According to PBEsol+SOC, SrMoNiP2 in I-4m2, tetragonal has an average DOS within approximately ±0.2 eV of the Fermi level of 0.452 states/eV per atom.
At the LDA level, Mg2InBi in Pmmn (remark: doubtful) shows an average DOS within approximately ±0.2 eV of the Fermi level of 0.421 states/eV per atom.
According to HSE06, a slab model of the (10-10) surface of WCr2 (thickness of about 8 Å, with substitution of the outermost Cr by V) has an average DOS within approximately ±0.2 eV of the Fermi level of 0.664 states/eV per atom.
At the HSE06 level, SrHgSn in P63mc, hexagonal shows an average DOS within approximately ±0.2 eV of the Fermi level of 0.073 states/eV per atom.